Computed values

Ca2Ta2O7 (C2/m), Ca vacancy, in the growth that favours it most by r2SCAN with HSE06 band edges => defect formation energy E^f for a mid-gap Fermi level 2.31 eV
Ca2Ge3O8 (C2/m), Li on Ca's site, in the growth that favours it most by r2SCAN with HSE06 band edges (remark: further charges may be stable) => defect formation energy E^f for a mid-gap Fermi level 0.79 eV
MgSeO₃ (Pnma), Liᵢ, at the allowed chemical potentials that minimize its formation energy by r2SCAN with HSE06 band edges (remark: further charges may be stable) => defect formation energy E^f for a mid-gap Fermi level 3.36 eV
LaYZn2As2O2 (P4mm), Al on Zn's site, in the growth that favours it most by r2SCAN with HSE06 band edges => defect formation energy E^f for a mid-gap Fermi level 1.70 eV